r2SCAN meta-GGA gives HfV2N [P4/nmm] (same cell size and shape as HfTa2N) (remark: doubtful) a mean NN distance of 2.397 angstrom and a V-site bond distance averaged over the first neighbor shell of 2.721 angstrom.